BaVO3 in P1 by r2SCAN+U shifted to the HSE06 gap -> index of refraction at 589 nm along a principal axis tilted 10° from a 2.25, refractive index (589 nm, 40° from c) 2.59, refractive index for 589 nm light polarised at an angle of 43° to the b-axis 2.91
monoclinic As4Ba3In2 in C2/m by hybrid DFT (HSE06) -> theoretical smallest direct band-gap energy Eg,dir 0.76 eV, theoretical SOC-corrected band gap 0.48 eV
rhombohedral Sb2Te3 in R-3m by r2SCAN+rVV10 -> B0 31 GPa; vs measured: bulk modulus 44.8 GPa (single crystal)
rhombohedral BrIrLa2 in R-3m by r2SCAN+rVV10 -> reflectivity for light of wavelength 450 nm 34 %, reflectivity for light of wavelength 550 nm 22 %, reflectivity for light of wavelength 633 nm 31 %, reflectivity for light of wavelength 650 nm 34 %